{"compound": "amorphous-phase In₂O₃", "system": "108 O atoms, sample 5, generated by quenching, no defect introduced", "method": "HSE06 on r2SCAN geometries", "remark": "such values missed their lab check; a learned potential made the glass", "mean size of the quadrupole coupling C_Q of ¹⁷O (over all) [MHz]": 3.09, "mean size of the quadrupole coupling C_Q of ¹⁷O (over the 30 bonded to 3 metals) [MHz]": 4.78, "mean size of the quadrupole coupling C_Q of ¹⁷O (over the 76 bonded to 4 metals) [MHz]": 2.43}